Formula; Case; Theory; Remark; ΔE_seg(7→1), negative = favourable [eV]; Segregation energy from the seventh atomic layer to the third atomic layer (a fourfold site) (negative if favourable) [eV]; Segregation energy from the seventh atomic layer to the third atomic layer (a threefold site next to one anion) (negative if favourable) [eV]; E_seg (layer 7 → layer 5), negative if favorable [eV]
clean β2(2×4)-reconstructed GaAs(001); neutral N atom on As's site, 2.55 nm² supercell; r2SCAN+rVV10; this method missed its lab check; 0.11; -0.54; 0.28; -0.27